formula & symmetry & functional & remark & net magnetization [μB per atom] \\
\hline
mitrofanovite Pt3Te4 & R-3m & vdW-DF-cx & - & 0.00 \\
TiNi27Si26 & Pm-3m & r2SCAN & - & 0.00 \\
PaCu2Ga2 & I4/mmm & r2SCAN & - & 0.00 \\
CeCu2Zn3 & P6/mmm & r2SCAN & - & 0.00 \\
Sn3TeS2 & P-3m1 & rev-vdW-DF2 & - & 0.00 \\
Mg4Hg11MnSe16 & I-42m & r2SCAN+rVV10 & the magnetic order is undecided & 0.16 \\
gamma-Ag5Cd8 & - & r2SCAN+rVV10 & - & 0.00 \\
Ni2In-type dicobalt germanide & - & r2SCAN & - & 0.00 \\
ThSbTe & P4/nmm & r2SCAN+rVV10 & - & 0.00 \\
ScSiSe3 & P-31m & r2SCAN & - & 0.00 \\
Th2Au2Sn & P4/mbm & r2SCAN & - & 0.00 \\
CsCl2F & R3m & r2SCAN+rVV10 & - & 0.00 \\
rock-salt LaSb & Fm-3m & LDA & - & 0.00 \\
cubic tin(IV) oxide & Pa-3 & r2SCANh & - & 0.00 \\
Ga2Hf5N3 & R-3m & PBEsol & - & 0.00 \\
Ca3InSn3 & C2/m & r2SCAN+rVV10 & - & 0.00 \\
dithallium trioxide & P2_1/m & r2SCAN & - & 0.00 \\
Mg2Sn2As3P & C2 & r2SCAN+rVV10 & - & 0.00 \\
Ta7B4C4 & Immm & r2SCAN & - & 0.00 \\
V4GaAlN2 & P-6m2 & r2SCAN & - & 0.00 \\
cubic magnesium fluorozirconate & - & r2SCAN0 & - & 0.00 \\
Ag2HgSe2 & C2/m & r2SCAN+rVV10 & - & 0.00 \\
Nb6C5 & Pmmm & r2SCAN & - & 0.00 \\
ScSbS3 & Pnma & HSE06 & - & 0.00 \\